Simulation summary

| formula | space group | theory | 1D u_rms(Ag) at 298 K [Å] | 1D u_rms(Mg) at 298 K [Å] | 1D u_rms(Sn) at 298 K [Å] | 1D u_rms(Se) at 298 K [Å] |
|---|---|---|---|---|---|---|
| SnMgAg2Se4 | I-4 | r²SCAN+rVV10 | 0.214 | 0.150 | 0.125 | 0.151 |